First-principles data

According to r2SCAN+rVV10, trigonal V6C5(0001) deposited on cubic Ca(111) has a separation work of 2.69 J m-2, a shortest film–substrate distance of 2.44 Å and a ΔΦ (V6C5 relative to Ca) of 2.29 eV.

At the r2SCAN+rVV10 level, orthorhombic Ag3PS4(010) deposited on rhombohedral NaErS2(0001) shows a separation work of 0.709 J m-2, a shortest film–substrate distance of 2.57 Å and an interface dipole barrier of 2.86 eV.